DFT results

Q: What does SevenNet-0+D3(BJ) (machine-learned potential) give for calcium cadmium chloride (CaCdCl4) (space group C2/m)?
A: The ΔEf is -1.93 eV per atom.

Q: What does DFT (PBE) give for Al2SbAs (space group P-4m2) ((4+4) SL)?
A: The mass density is 3.890 g cm⁻³, the mean NN distance is 2.583 angstrom, the a-axis length is 4.237 angstrom, the c lattice constant is 23.84 angstrom, the average distance between As and its 4 nearest neighbours is 2.523 angstrom and the average distance between Sb and its 4 nearest neighbours is 2.661 angstrom.

Q: What does r2SCAN+D3(BJ) give for a 2D form of indium gallium sulfide (InGaS2) (remark: doubtful)?
A: The E_vac − E_VBM is 6.46 eV.

Task: estimate the DFT (r2SCAN) result for Zn4TeSeS2 (space group Cm) ((1+1) SL).
Answer: V/N 22.5 Å³/atom

Q: What does PBE+D3(BJ) give for a 2D form of bismuth sulfide (Bi2S3)?
A: The calculated minimum vertical band gap is 1.503 eV.

Q: What does PET-OMat-S (machine-learned potential) give for B4N2AsP (space group R3m) ((1+1) SL)?
A: The V/N is 9.3 Å³/atom.

Q: What does PBE+D3(BJ) give for zirconium titanium selenide (ZrTiSe4) (space group P-3m1)?
A: The mass density is 5.631 g cm⁻³, the mean NN distance is 2.616 angstrom, the a-axis length is 3.615 angstrom, the c lattice constant is 11.85 angstrom and the average distance between Se and its 3 nearest neighbours is 2.616 angstrom.

Task: estimate the PET-OMAD-S (machine-learned potential) result for Ti2Nb2Si3Pd (space group Pmmm).
Answer: V/N 14.8 Å³/atom

Task: estimate the hybrid DFT (HSE06) result for a 2D form of MoSeTe (two monolayers stacked with a 180° twist, tellurium above molybdenum).
Answer: calculated minimum vertical band gap 1.196 eV

Task: estimate the vdW-DF-cx result for a sheet of AsSbSe2Te.
Answer: calculated bandgap energy 0.80 eV

Q: What does rev-vdW-DF2 give for a 2D form of SnBiSbS4 (bilayer, parallel stacking, S over Sb)?
A: The a-axis length is 3.997 angstrom, the mean NN distance is 2.784 angstrom, the vertical distance between the top and bottom atoms is 22.87 angstrom and the interlayer separation d (center to center) is 12.86 angstrom.

Q: What does HSE06@PBE give for a sheet of CdInAlS4 (two layers, turned 180°, S over S) (remark: doubtful)?
A: The E_vac − E_CBM is 3.86 eV.

Q: What does DFT (r2SCAN) give for a 2D form of InSbSeTe2 (two monolayers stacked with a 180° twist, tellurium above selenium) (remark: doubtful)?
A: The E_vac − E_VBM is 5.56 eV.

Task: estimate the PBE+D3(BJ) result for zirconium sulfide (ZrS2) (space group P-3m1).
Answer: V/N 21.8 Å³/atom

When BNbO4 (I41/amd) is measured, the density is 5.27 g/cm³ (zircon type, X-ray density) and a = 6.214, c = 5.476 Å (zircon type).
Task: estimate the DFT (PBEsol) result for schiavinatoite (BNbO4).
Answer: mass density 5.255 g cm⁻³, mean NN distance 1.564 angstrom, a-axis length 6.225 angstrom, c lattice constant 5.471 angstrom and average distance between Nb and its 8 nearest neighbours 2.068 angstrom

Q: What does vdW-DF-C09 give for a 2D form of BiSbSe3 (bilayer, parallel stacking, Se over Sb)?
A: The interlayer binding energy of the bilayer is 0.363 J/m2.

Task: estimate the DFT (PBEsol) result for FePtB2 (space group Pmc21) (remark: doubtful).
Answer: average DOS within approximately ±0.4 eV of the Fermi level 0.416 states/eV per atom

Task: estimate the rSCAN result for a 2D form of nickel bromide (NiBr2).
Answer: E_vac − E_VBM 6.62 eV

Q: What does WC give for In2PAs (space group P-4m2) (remark: doubtful: it includes the strain energy of another functional's geometry)?
A: The ΔEf is -0.20 eV per atom.

Task: estimate the PBE+D3 result for a 2D form of BiSbSTe2 (bilayer, 180° twist, Te on top of Te) (remark: doubtful).
Answer: E_vac − E_VBM 4.99 eV

Q: What does HSE06@PBE give for a 2D form of indium gallium telluride (InGaTe2)?
A: The calculated bandgap energy is 2.03 eV.

Task: estimate the PBE+D3(BJ) result for a 2D form of InGaSSe (bilayer, parallel stacking, Se over S) (remark: doubtful).
Answer: E_vac − E_VBM 6.28 eV

Task: estimate the DFT (PBEsol) result for potassium lanthanum titanium oxide (KLaTi2O6) (space group Pmm2).
Answer: ΔEf -3.19 eV per atom

Q: What does DFT (LDA) give for a sheet of SnSeTe (two layers, turned 180°, Te over Se)?
A: The calculated bandgap energy is 0.00 eV.

Task: estimate the DFT (LDA) result for a 2D form of ZrSeTe (two monolayers stacked with a 180° twist, selenium above zirconium).
Answer: calculated bandgap energy 0.00 eV

Task: estimate the DFT (PBEsol) result for CoNiGeSi (space group Pmn2_1) ((2+2) SL).
Answer: average DOS within approximately ±0.4 eV of the Fermi level 0.445 states/eV per atom

Q: What does optB86b-vdW give for a sheet of HfSTe (two layers, turned 180°, S over Te)?
A: The average DOS within approximately ±0.2 eV of the Fermi level is 0.217 states/eV per atom.

Q: What does PET-MAD-S 1.6 (machine-learned potential) give for silver aluminum gallium telluride (Ag2AlGaTe4) (space group P3m1) ((1+1) SL)?
A: The bulk modulus K is 43 GPa.

Q: What does DFT (PBEsol) give for HfZrTi2Nb2N6 (space group P3m1) ((1+1) SL)?
A: The ΔEf is -1.70 eV per atom.

Task: estimate the DFT (PBE) result for In2Ga2Sb3As (space group Pm) ((2+2) SL).
Answer: average distance between Ga and its 4 nearest neighbours 2.691 angstrom and average distance between In and its 4 nearest neighbours 2.790 angstrom

Task: estimate the DFT (PBE) result for TiPdPtNiSi4 (space group Pm) (2 + 2 superlattice).
Answer: mass density 7.391 g cm⁻³, mean NN distance 2.442 angstrom, a-axis length 5.710 angstrom, unit-cell parameter b 3.216 angstrom, c lattice constant 12.74 angstrom and angle β between the conventional lattice vectors a and c 90.88 deg

Task: estimate the PBE+D3(BJ) result for a 2D form of HfSSe.
Answer: a-axis length 3.669 angstrom, mean NN distance 2.584 angstrom and vertical distance between the top and bottom atoms 3.032 angstrom